GeSb2Se4 (R-3m) / r2SCAN+D4 / theoretical density 5.81 g/cc / energy relative to competing phases 33 meV per atom